First-principles data

Formula	Space group	Method	Calculated band gap [eV]
BrHeLi	P63mc, no. 186	r²SCAN+D4	7.0